Computed values

r²SCAN+rVV10 run on MnSe2Br [C2/m] finished: net magnetization = 0.75 Bohr magnetons per atom